DFT results

compound, space group, case, method, remark, result
W, Im-3m, "F at an interstitial site, most stable position, F coordination: 4 W, F source: F2(g)", RPBE on rescaled r2SCAN geometries, not checked against measurements, energy of solution ΔE_sol (ZPE not included) 3.30 eV; solution energy with zero-point vibrational energy (ZPVE) evaluated at the r2SCAN level 3.37 eV
phosphosilicate glass with one P to eight Si (modelled as Si32P4O74), -, "one He atom, at one cell's lowest site, centred 3.26 Å from the nearest atom of the undisturbed glass, closest contact He to O 3.26 Å", r2SCAN on r2SCAN+rVV10 geometries, not checked against measurements; the glass is a bond-switching model, "ΔE_sol (free gas → dissolved state, negative if exothermic) -0.01 eV"
amorphous Si2N2O, -, "one H2 molecule, at one cell's lowest site, centred 3.18 Å from the nearest atom of the undisturbed glass, closest contact H to O 2.82 Å", PBE0-D3(BJ) on r2SCAN+rVV10 geometries, not checked against measurements; a learned potential made the glass, "ΔE_sol (free gas → dissolved state, negative if exothermic) -0.20 eV"
WSi2, I4/mmm, Li on the Si site, optB86b-vdW on r2SCAN geometries, not checked against measurements; may not be converged with the cell's size, "Li impurity formation energy, referenced to bulk Li and bulk Si 0.63 eV"